Computed values

## BaSrCl$_4$ [R$\bar{3}$m]
DFT-HSE06 results
volume: 30.8 Å³ per atom